{"formula": "Y₃AlN₂", "sg": "P6₃/mmc, No. 194", "xc": "DFT-r2SCAN", "real part of the relative permittivity at 633 nm": -3.1, "optical dielectric constant (imaginary part, 633 nm)": 10}
{"formula": "La12Co5Ga", "sg": "C2/m", "xc": "DFT-r2SCAN", "electron occupation of the 5d subshell per lanthanum atom": 2.3, "barycentre of the filled part of the La 5d band referenced to the Fermi energy [eV]": -1.50, "electron occupation of the 4f subshell per lanthanum atom": 0.2, "barycentre of the filled part of the La 4f band referenced to the Fermi energy [eV]": -1.25, "electron occupation of the 3d subshell per cobalt atom": 7.9, "barycentre of the filled part of the Co 3d band referenced to the Fermi energy [eV]": -1.71}
{"formula": "half-Heusler DyPtBi", "xc": "DFT-r2SCAN", "bulk modulus K [GPa]": 100}
{"formula": "CuZn₂TeO₆", "sg": "P2₁/c, No. 14", "xc": "DFT-HSE06", "calculated VBM–CBM gap [eV]": 3.3}